Compound & Space group & Case & Functional & Remark & Result \\
\hline
amorphous SiO$_{2}$ with an amorphous HfO$_{2}$ overlayer & - & Hf atom (bonded to 8 O at 2.07 to 2.54 Å; 1.5 Å into the amorphous HfO2 from the interface) in a stack & HSE06 ΔSCF & atoms' shifts narrowly missed their lab check; one small model of the interface; the frozen core made Hf's shifts 21% too large in test molecules & Hf 4f BE shift (reference: mean peak position inside the amorphous HfO$_{2}$ film) 0.52 eV \\
monoclinic hafnium dioxide & P2$_{1}$/c & hydrogen interstitial paired with zirconium at the hafnium position (H$_\text{i}$–Zr$_\text{Hf}$), charge -1, atom: Hf with 1 H at 2.00 Å and 7 O at 2.05 to 2.30 Å, 2.0 Å from the defect & HSE06 ΔSCF on r²SCAN geometries & such values missed their lab check, which had only other elements; the frozen core may make Hf's shifts 10 to 20% too large & Hf 4f core-electron binding energy shift (ΔCEBE) relative to the pristine lattice -0.55 eV \\